Computed values

Ag₃Fe₂O₅ in C2/m, #12 / r2SCAN+U / ΔHf: -0.95 eV per atom
Bi2Fe2Mo2O13 in P312 / DFT (r2SCAN) (remark: the magnetic order is undecided) / FM stabilisation energy against the most favourable competing order: -54 meV per magnetic atom